Calculated properties

| Formula | Space group | Theory | Result |
|---|---|---|---|
| orthorhombic C8H12S2 | Cmce, orthorhombic | r2SCAN+rVV10 | sulfur electric field gradient (Vzz) -26.4 ×10²¹ V/m²; EFG asymmetry parameter η at the S site 0.60; S quadrupolar coupling magnitude 44.3 MHz; highest ν_NQR(S) 23.4 MHz |
| orthorhombic La2Sn intermetallic | Pnma, orthorhombic | r2SCAN meta-GGA | tin electric field gradient (Vzz) -6.44 ×10²¹ V/m²; EFG asymmetry parameter η at the Sn site 0.95 |